compound & symmetry & method & result \\
\hline
SrHg$_2$Cl$_6$ & C2/m, no. 12 & r2SCAN+rVV10 & electron mass within layers 0.43 m_e; electron density of states mass 0.50 m_e; effective density of conduction states at 300 K 8.9e+18 per cm³; distance to the next conduction band 0.52 eV; hole mass 1.4 m_e; hole mass within layers 0.99 m_e \\
C$_2$H$_8$CuMoN$_2$O$_4$ & P2$_1$/c, no. 14 & r2SCAN+rVV10 & electron mass within layers 19 m_e; electron density of states mass 10 m_e; effective density of conduction states at 300 K 8.2e+20 per cm³; distance to the next conduction band of its spin 0.00 eV; distance to the conduction bottom of the other spin 1.51 eV; hole mass 38 m_e \\
NaAt·2H$_2$O & P$\bar{1}$, no. 2 & r2SCAN+rVV10 & electron mass within layers 0.34 m_e; electron density of states mass 0.33 m_e; effective density of conduction states at 300 K 4.8e+18 per cm³; distance to the next conduction band 2.10 eV; hole mass 3.9 m_e; hole mass within layers 5.3 m_e \\
HfSnSe$_3$ & P2$_1$/m, no. 11 & r2SCAN+rVV10 & electron mass within layers 0.55 m_e; electron density of states mass 1.8 m_e; effective density of conduction states at 300 K 5.9e+19 per cm³; distance to the next conduction band 0.28 eV; hole mass 0.45 m_e; hole mass within layers 0.39 m_e \\
Ga(PHS3)(SH) & P1 & r2SCAN+rVV10 & electron mass within layers 2.1 m_e; electron density of states mass 5.2 m_e; effective density of conduction states at 300 K 3e+20 per cm³; distance to the next conduction band 0.31 eV; hole mass 2.8 m_e; hole mass within layers 3.3 m_e \\
SbAsTe$_3$ & Pnma, no. 62 & r2SCAN+rVV10 & electron mass within layers 0.20 m_e; electron density of states mass 1.0 m_e; effective density of conduction states at 300 K 2.6e+19 per cm³; distance to the next conduction band 0.00 eV; hole mass 0.22 m_e; hole mass within layers 0.18 m_e \\
Gd3BiO4I4 & Amm2 & r2SCAN+rVV10 & electron mass within layers 2.9 m_e; electron density of states mass 6.0 m_e; effective density of conduction states at 300 K 3.7e+20 per cm³; distance to the next conduction band of its spin 0.01 eV; hole mass 0.84 m_e; hole mass within layers 0.56 m_e \\
In$_2$(O$_2$)F$_6$ & Fmmm, no. 69 & r2SCAN+rVV10 & electron mass within layers 0.58 m_e; electron density of states mass 0.62 m_e; effective density of conduction states at 300 K 1.2e+19 per cm³; distance to the next conduction band of its spin 0.34 eV; distance to the conduction bottom of the other spin 0.03 eV; hole density of states mass 23 m_e \\
NaCrP$_2$Se$_6$ & C2, no. 5 & r2SCAN+rVV10 & electron mass within layers 1.8 m_e; electron density of states mass 1.9 m_e; effective density of conduction states at 300 K 6.4e+19 per cm³; distance to the next conduction band of its spin 0.44 eV; distance to the conduction bottom of the other spin 0.80 eV; hole mass 1.9 m_e \\
CoFeS$_2$ & Aem2, no. 39 & r2SCAN+rVV10 & electron mass within layers 3.7 m_e; electron density of states mass 7.5 m_e; effective density of conduction states at 300 K 5.2e+20 per cm³; distance to the next conduction band of its spin 0.03 eV; hole mass 6.4 m_e; hole mass within layers 4.6 m_e \\
Co(OH)$_2$ (cobalt(II) hydroxide) & C2/m, no. 12 & r2SCAN+U+rVV10 & electron mass within layers 0.64 m_e; electron density of states mass 0.57 m_e; effective density of conduction states at 300 K 1.1e+19 per cm³; distance to the next conduction band of its spin 0.12 eV; hole mass 2.0 m_e; hole mass within layers 1.3 m_e \\
PbWO4I & C2/m & r2SCAN+rVV10 & electron mass within layers 7.5 m_e; electron density of states mass 4.0 m_e; effective density of conduction states at 300 K 2e+20 per cm³; distance to the next conduction band 2.75 eV; hole mass 2.3 m_e; hole mass within layers 2.1 m_e \\
ErSCl & Pmmn, no. 59 & r2SCAN+rVV10 & electron mass within layers 0.71 m_e; electron density of states mass 0.90 m_e; effective density of conduction states at 300 K 2.1e+19 per cm³; distance to the next conduction band 0.10 eV; hole mass 0.65 m_e; hole mass within layers 0.43 m_e \\
AuAsSe & P2$_1$/c, no. 14 & r2SCAN+rVV10 & electron mass within layers 0.28 m_e; electron density of states mass 0.55 m_e; effective density of conduction states at 300 K 1e+19 per cm³; distance to the next conduction band 0.34 eV; hole mass 0.82 m_e; hole mass within layers 0.79 m_e \\
ThIBr3 & C2/m & r2SCAN+rVV10 & electron mass within layers 6.2 m_e; electron density of states mass 3.6 m_e; effective density of conduction states at 300 K 1.7e+20 per cm³; distance to the next conduction band 0.19 eV; hole mass 1.5 m_e; hole mass within layers 1.1 m_e \\
LiAt·H$_2$O & Pmma, no. 51 & r2SCAN+rVV10 & electron mass within layers 0.30 m_e; electron density of states mass 0.27 m_e; effective density of conduction states at 300 K 3.5e+18 per cm³; distance to the next conduction band 0.51 eV; hole mass 0.73 m_e; hole mass within layers 0.79 m_e \\
AlTaS$_4$ & P2/m, no. 10 & r2SCAN+rVV10 & electron mass within layers 0.19 m_e; electron density of states mass 0.52 m_e; effective density of conduction states at 300 K 9.3e+18 per cm³; distance to the next conduction band 1.56 eV; hole mass 0.51 m_e; hole mass within layers 0.38 m_e \\
Ca$_2$(O$_2$)Cl$_2$ & C2/m, no. 12 & r2SCAN+rVV10 & electron mass within layers 0.90 m_e; electron density of states mass 7.5 m_e; effective density of conduction states at 300 K 5.1e+20 per cm³; distance to the next conduction band 2.28 eV; hole mass 2.8 m_e; hole mass within layers 1.9 m_e \\
GaAlS$_3$ & P2$_1$/m, no. 11 & r2SCAN+rVV10 & electron mass within layers 0.46 m_e; electron density of states mass 0.84 m_e; effective density of conduction states at 300 K 1.9e+19 per cm³; distance to the next conduction band 0.00 eV; hole mass 1.2 m_e; hole mass within layers 0.88 m_e \\
C4H6O4Zn & P21/c & r2SCAN+rVV10 & electron mass within layers 4.8 m_e; electron density of states mass 5.3 m_e; effective density of conduction states at 300 K 3.1e+20 per cm³; distance to the next conduction band 0.00 eV; hole mass 4.9 m_e; hole mass within layers 3.3 m_e \\
YCuMnTe$_3$ & Cmcm, no. 63 & r2SCAN+rVV10 & electron mass within layers 0.39 m_e; electron density of states mass 1.3 m_e; effective density of conduction states at 300 K 3.8e+19 per cm³; distance to the next conduction band of its spin 0.29 eV; hole mass 0.54 m_e; hole mass within layers 0.36 m_e \\
FeGeOTe & Pbcm & r2SCAN+rVV10 & electron mass within layers 1.5 m_e; electron density of states mass 3.6 m_e; effective density of conduction states at 300 K 1.7e+20 per cm³; distance to the next conduction band of its spin 0.11 eV; hole mass 0.25 m_e; hole mass within layers 0.18 m_e \\
Mn4SiO4(TeO3)Cl2 & P21/m & r2SCAN+U+rVV10 & electron mass within layers 4.1 m_e; electron density of states mass 5.3 m_e; effective density of conduction states at 300 K 3e+20 per cm³; distance to the next conduction band of its spin 0.02 eV; hole mass 47 m_e; hole mass within layers 35 m_e \\
C$_6$H$_7$BrN$_2$O$_3$Pb & P2$_1$/c, no. 14 & r2SCAN+rVV10 & electron mass within layers 9.6 m_e; electron density of states mass 12 m_e; effective density of conduction states at 300 K 9.9e+20 per cm³; distance to the next conduction band 0.00 eV; hole mass 1.6 m_e; hole mass within layers 1.3 m_e \\
Be$_2$(BO$_3$)(OH)·H$_2$O & Cc, no. 9 & r2SCAN+rVV10 & electron mass within layers 0.57 m_e; electron density of states mass 0.54 m_e; effective density of conduction states at 300 K 1e+19 per cm³; distance to the next conduction band 1.21 eV; hole mass 7.8 m_e; hole mass within layers 7.8 m_e \\
CoSb$_2$O$_3$Br$_2$ & P$\bar{1}$, no. 2 & r2SCAN+U+rVV10 & electron mass within layers 0.96 m_e; electron density of states mass 2.2 m_e; effective density of conduction states at 300 K 8.1e+19 per cm³; distance to the next conduction band of its spin 0.02 eV; hole mass 1.6 m_e; hole mass within layers 1.1 m_e \\
copper(II) tetracyanoborate & C2/m, No. 12 & r2SCAN+rVV10 & electron mass within layers 12 m_e; electron density of states mass 14 m_e; effective density of conduction states at 300 K 1.2e+21 per cm³; distance to the next conduction band of its spin 2.63 eV; distance to the conduction bottom of the other spin 2.67 eV; hole mass within layers 38 m_e \\
CoC4N2H4Cl2 & Cmmm & r2SCAN+rVV10 & electron mass within layers 1.9 m_e; electron density of states mass 1.6 m_e; effective density of conduction states at 300 K 5.2e+19 per cm³; distance to the next conduction band of its spin 0.06 eV; hole mass 19 m_e; hole mass within layers 14 m_e \\
C$_{18}$H$_{26}$Lu$_2$N$_2$O$_{20}$ & P$\bar{1}$, no. 2 & r2SCAN+rVV10 & electron mass within layers 8.2 m_e; electron density of states mass 5.0 m_e; effective density of conduction states at 300 K 2.8e+20 per cm³; distance to the next conduction band 0.26 eV; hole mass 20 m_e; hole mass within layers 22 m_e \\
CaMn(HAsO4)2·2H2O & P-1 & r2SCAN+U+rVV10 & electron mass within layers 0.51 m_e; electron density of states mass 0.49 m_e; effective density of conduction states at 300 K 8.6e+18 per cm³; distance to the next conduction band of its spin 1.12 eV; hole density of states mass 16 m_e; effective density of valence states at 300 K 1.6e+21 per cm³ \\
InSb$_2$S$_4$Cl & C2/m, no. 12 & r2SCAN+rVV10 & electron mass within layers 0.34 m_e; electron density of states mass 1.0 m_e; effective density of conduction states at 300 K 2.5e+19 per cm³; distance to the next conduction band 0.03 eV; hole mass 1.3 m_e; hole mass within layers 0.97 m_e \\
KVH$_2$Cl$_8$ & P$\bar{1}$, no. 2 & r2SCAN+rVV10 & electron mass within layers 8.0 m_e; electron density of states mass 11 m_e; effective density of conduction states at 300 K 8.6e+20 per cm³; distance to the next conduction band 0.00 eV; hole mass 3.0 m_e; hole mass within layers 3.6 m_e \\